We ran transition-state theory on r2SCAN+rVV10 on the reaction O-[C3H9Si]* + Ru(acac)2(CO)2 → O-Ru(acac)(CO)2* + [C3H9Si]acac (Ru(acac)2(CO)2 = bis(acetylacetonato)dicarbonylruthenium) at a full inhibitor layer of (dimethylamino)trimethylsilane (bound by SiMe3(NMe2) + H* → SiC3H9* + C2H7N; 0.7 per nm²) on methylated amorphous SiO<sub>2</sub> with 2.8 × 10¹⁴ Si-CH<sub>3</sub>/cm² and 1.4 × 10¹⁴ OH/cm² (SiOCH model) (1.45 nm² periodic slab, gas held at 10 Pa) (remark: not checked against measurements; one patch of a glass that a learned potential made; the slab may have a lower form; with estimated vibrations) and found that its log10 of the site-normalized net reaction rate in s⁻¹ at 150 °C, with competing channels neglected is -32.3, its log10 of the site-normalized net reaction rate in s⁻¹ at 250 °C, with competing channels neglected is -26.8 and its log10 of the site-normalized net reaction rate in s⁻¹ at 350 °C, with competing channels neglected is -23.0.